DFT results

Compound; Space group; Functional; Remark; Result; measured
ordered CuBSe0.5S1.5; C2, monoclinic; HSE06; -; calculated least direct gap 2.57 eV; -
LaMnSbO; P4/nmm, tetragonal; HSE06; -; calculated least direct gap 1.44 eV; -
ordered AgAlSe0.5S1.5; C2, monoclinic; HSE06; -; calculated least direct gap 2.93 eV; -
AgInSnS4; Imma, orthorhombic; HSE06; -; "calculated least direct gap 1.58 eV; calculated band gap with spin-orbit coupling 1.45 eV"; -
Sc2UO6; P321; HSE06; -; calculated least direct gap 3.93 eV; -
AcCuOS; P4/nmm, tetragonal; HSE06; -; "calculated least direct gap 2.82 eV; calculated band gap with spin-orbit coupling 2.78 eV"; -
wurtzite GaN; -; HSE06; -; "calculated least direct gap 3.16 eV; calculated band gap with spin-orbit coupling 3.16 eV"; band gap = 3.4 eV (bulk), band gap = 3.5 eV (wurtzite, 300 K)
Nd3InS6; Pnnm, orthorhombic; HSE06; 4f levels left out; calculated least direct gap 1.70 eV; -
CuVSbO6; Pc; r2SCAN+U; -; calculated least direct gap 0.75 eV; -
AuAlS2; R-3m; HSE06; -; "calculated least direct gap 3.06 eV; density 6.15 g/cm³; energy above competing phases -36 meV/atom"; -
LuCuW2O8; P2/c, monoclinic; HSE06; -; "calculated least direct gap 2.21 eV; calculated band gap with spin-orbit coupling 1.98 eV"; -
Cu2HgSiTe2Se2; Fmm2, orthorhombic; HSE06; -; "calculated least direct gap 0.86 eV; calculated band gap with spin-orbit coupling 0.59 eV"; -